Calculated properties

## Ge(100)-(2×1) with SH-Ge-Ge-H dimers, all oriented the same way along the row, reaction S-H* + InMe3 → S-InMe2* + CH4 (first ligand exchange), surface cell area 1.28 nm²
RPBE//r²SCAN+rVV10 results
remark: r2SCAN+rVV10 missed its lab check on barriers
energy barrier measured from the adsorbed state: 0.54 eV
ETS − E(separated reactants): 0.76 eV
ΔE‡_rev (adsorbed products): 2.21 eV
overall energy barrier including desorption (largest rise from any state to a later one): 0.76 eV

## clean silicon (001) surface with the 2×1 reconstruction, reaction GeH3SiH3(g) → GeH2SiH3* + H* (dissociative adsorption) at neighbouring atoms of two dimers in one row (bare Si and bare Si), 2.36 nm² surface cell
RPBE//r²SCAN+rVV10 results
remark: r2SCAN+rVV10 missed its lab check on barriers
reaction barrier with respect to the adsorbed initial state: 0.21 eV
barrier height measured from the separated reactants: 0.27 eV
Ea,rev: 1.77 eV
overall activation energy (maximum energy increase from any state to any later state): 0.27 eV

## α-cristobalite SiO₂(101) at a surface fluorine density of 4.9 nm⁻², etch step (*O)SiF3 + F(g) → *O• + SiF4(g) (F• breaking the last Si-O back bond, from the Si side; once the site has reacted with 2 HF), surface unit cell of 1.63 nm²
rev-vdW-DF2//r²SCAN+rVV10 results
remark: r2SCAN+rVV10 missed its lab check on barriers; a barrierless path may exist; semilocal DFT tends to lower or remove radicals' barriers
energy barrier from the adsorbed state: 0.02 eV
ETS − E_separated reactants: -0.23 eV
barrier for the reverse step, starting from the adsorbed products: 1.12 eV
overall barrier including desorption (largest rise from any state to a later one): 0.32 eV

## bare InP(110), etch step *In + *PH2 + HBr(g) → *In-Br + PH3(g) (HBr turning PH2 into PH3; once the site has reacted with 2 HBr), 1.47 nm² cell
HSE06-D3(BJ)//r²SCAN+rVV10 results
remark: not checked against measurements; a lower path may exist; the reference surface relaxed to a lower form
energy barrier from the adsorbed state: 0.17 eV
ETS − E_separated reactants: -0.25 eV
barrier for the reverse step, starting from the adsorbed products: 1.66 eV

## LiF(100) facet, ligand transfer F* + SiBr4 → Br* + SiFBr3, which hands Br to a top Li atom (originally bonded to 5 F), surface unit cell of 1.18 nm²
r²SCAN+rVV10 results
remark: this method missed its lab check on barriers; the saddle may be that of another motion
energy barrier from the adsorbed state: 0.90 eV
ETS − E_separated reactants: 0.45 eV
barrier for the reverse step, starting from the adsorbed products: 1.18 eV
overall barrier including desorption (largest rise from any state to a later one): 0.90 eV

## fluorinated wurtzite ZnO(10-10), with 11.9 F per nm², ligand transfer F* + PCl3 → Cl* + PFCl2, which hands Cl to a top Zn atom (originally bonded to 4 F and 1 O), 1.34 nm² cell
HSE06-D3(BJ)//r²SCAN+rVV10 results
remark: r2SCAN+rVV10 missed its lab check on barriers; a higher saddle may lie on the way; the barrier may be largely the molecule's release from another site; the surface is metastable, as it has a lower form
energy barrier from the adsorbed state: 0.56 eV
ETS − E_separated reactants: -0.05 eV
barrier for the reverse step, starting from the adsorbed products: 0.57 eV

## hydrogen-covered germanium (001) 2×1 surface, reaction SiH4(g) + H* → SiH3* + H2(g) (exchange with a surface group; the molecule's Si atom gives one of its own H atoms to the leaving group, and takes the surface's) at a surface Sn atom next to Ge, surface cell area 2.56 nm²
ωB97M-V//r²SCAN+rVV10 results
remark: not checked against measurements; a lower path may exist
energy barrier measured from the adsorbed state: 2.56 eV
ETS − E(separated reactants): 2.29 eV
ΔE‡_rev (adsorbed products): 2.64 eV
overall energy barrier including desorption (largest rise from any state to a later one): 2.56 eV

## Si₀.₅Ge₀.₅(100)-(2×1) slab with every dimer atom bonded to a single Cl, etch step H(g) → H (on its neighbour Si), with the surface's Si-Si parted (the first reaction of H• near the Si-Si back bond of (*GeCl)(*Si)2SiCl), near the site: one Si atom starts bonded to Si at 2.36, Si at 2.36, Si at 2.39, Ge at 2.41 Å, 1.22 nm² cell
HSE06-D3(BJ)//r²SCAN+rVV10 with a ωB97M-V cluster correction results
remark: r2SCAN+rVV10 missed its lab check on barriers; another bond may react more easily; one random arrangement of the alloy; semilocal DFT tends to lower or remove radicals' barriers; the saddle may be that of another motion
energy barrier from the adsorbed state: 0.06 eV
ETS − E_separated reactants: 0.05 eV
reverse reaction barrier: 1.01 eV
overall energy barrier (largest energy rise from any state to any later state): 0.06 eV

## otherwise clean GaN(10-10), reaction Ga(CH3)3(g) + NH2* → NH(Ga(CH3)2)* + CH4(g) (exchange with a surface group; the two bonds swap partners) at a surface Ga atom, a neighbouring N bears H, 1.32 nm² cell
ωB97M-V//r²SCAN+rVV10 results
remark: not checked against measurements; a higher saddle may lie on the way; the saddle covers only a later part of the step
Ea (relative to the path's starting point): 1.69 eV
ETS − E(separated reactants): -1.36 eV

## NH-terminated TiN(111) with NH at every N site of the next layer, reaction N-H* + SiH(NMe2)3 → N-SiH(NMe2)2* + HNMe2 (first ligand exchange), surface cell area 0.93 nm²
RPBE//r²SCAN+rVV10 results
remark: r2SCAN+rVV10 missed its lab check on barriers
energy barrier measured from the adsorbed state: 2.66 eV
ETS − E(separated reactants): 3.07 eV
ΔE‡_rev (adsorbed products): 2.18 eV
overall energy barrier including desorption (largest rise from any state to a later one): 3.07 eV

## β-Si₃N₄(0001) (θ_F = 6.0 nm⁻², θ_NH = 6.0 nm⁻²), ligand transfer F* + AlCl(CH3)2 → Cl* + AlF(CH3)2, which hands Cl to a top Si atom (originally bonded to 3 N and 1 F), surface unit cell of 1.50 nm²
ωB97M-V//r²SCAN+rVV10 with a CCSD(T) cluster correction results
remark: r2SCAN+rVV10 missed its lab check on barriers; a higher saddle may lie on the way
energy barrier from the adsorbed state: 1.67 eV
ETS − E_separated reactants: 0.76 eV
overall barrier including desorption (largest rise from any state to a later one): 1.67 eV

## hydroxylated monoclinic-phase HfO₂ (1̄11), OH site density 2.3 per nm² terminal plus 2.3 per nm² bridging, reaction O-Ta(NMe2)4* + H2O → O-Ta(NMe2)3(OH)* + HNMe2 (co-reactant's ligand exchange; following O-H* + Ta(NMe2)5 → O-Ta(NMe2)4* + HNMe2; the grafted Ta is bonded to one O and one OH of the surface), surface cell area 1.31 nm²
ωB97M-V//r²SCAN+rVV10 results
remark: r2SCAN+rVV10 missed its lab check on barriers; a barrierless path may exist; the barrier may be largely the molecule's release from another site
energy barrier measured from the adsorbed state: 1.28 eV
ETS − E(separated reactants): 0.21 eV
ΔE‡_rev (adsorbed products): 0.63 eV